## perovskite SrTiO3 with 2 Na for Sr and 2 Nb for Ti in 8 formula units, one quasi-random cell, stress-free, space group P1
r2SCAN+rVV10 results
remark: not checked against measurements; functionals give different space groups
mean Nb–X distance (X = bonded atom): 1.973 Å
length of the shortest bond to any niobium atom: 1.938 Å
effective coordination number (ECN) of niobium: 5.9
greatest distance of any Nb atom from its ideal site: 0.07 Å
greatest distance of any O atom from its ideal site: 0.41 Å